Simulation summary

At the r²SCAN+rVV10 level, the Nb4AlC3(0001)/cubic copper(I) iodide (111)A interface (remark: this method failed a lab check: work of separation) shows an ideal work of separation of 1.76 J m-2. At the r²SCAN+rVV10 level, the dicobalt silicide (001)/gold(111) interface shows an ideal work of separation of 2.95 J m-2, a minimum distance across the interface d_min of 2.45 Å and a ΔΦ (Co2Si relative to Au) of -0.535 eV. At the r²SCAN+rVV10 with HSE06 band edges level, IGZO(11-20) with a scandium monosilicide (111) overlayer (remark: this method failed a lab check: a barrier's change between two metals on one substrate) shows a Φ_Bn of -0.211 eV and a Φ_Bp of 3.20 eV. At the r²SCAN+rVV10 with HSE06 band edges level, the 2D heterostructure BiClTe/germanium monosulfide (remark: this method failed a lab check: barrier for holes) shows a valence band offset of GeS with respect to BiClTe of 0.488 eV. According to r²SCAN+rVV10 with HSE06 band edges, I4/mmm Sr4As2O(110) on I-42d CuInSe2(101) has a valence band offset of Sr4As2O with respect to CuInSe2 of 0.331 eV and a conduction band offset of Sr4As2O with respect to CuInSe2 of 1.34 eV. According to r²SCAN+rVV10 with HSE06 band edges, P-4m2 InGaP2(112) [zincblende (110)] on Fm-3m MgS(100), fit 2 has a valence band offset of InGaP2 with respect to MgS of 1.01 eV and a conduction band offset of InGaP2 with respect to MgS of -1.04 eV. According to r²SCAN+rVV10, P42/nmc ZrO2(001) on I-42m Zr3GeO8(001) has an ideal work of separation of 3.25 J m-2, a minimum distance across the interface d_min of 2.13 Å and an interface dipole potential step ΔV of 0.258 eV. According to r²SCAN+rVV10 with HSE06 band edges, the 2D heterostructure ZrSSe/molybdenum diselenide has a conduction band offset of ZrSSe with respect to MoSe2 of -1.08 eV. At the r²SCAN+rVV10 level, Fd-3m SrPd2(100) on R-3m RbLaS2(10-14) shows a minimum distance across the interface d_min of 2.34 Å and an interface dipole potential step ΔV of 1.26 eV. According to r²SCAN+rVV10 with HSE06 band edges, aluminum titanate (010) grown on orthorhombic barium titanate (010) has a valence band offset of Al2TiO5 with respect to BaTiO3 of -0.397 eV and a conduction band offset of Al2TiO5 with respect to BaTiO3 of 0.809 eV. According to r²SCAN+rVV10, the trigonal germanium dioxide (10-10)/Sr3P4(010) interface has an ideal work of separation of 1.98 J m-2, a minimum distance across the interface d_min of 1.68 Å and an interface dipole potential step ΔV of 3.70 eV. At the r²SCAN+rVV10 level, the LaMg(100)/copper(100) interface shows an ideal work of separation of 2.31 J m-2, a minimum distance across the interface d_min of 2.78 Å and a ΔΦ (LaMg relative to Cu) of -2.08 eV.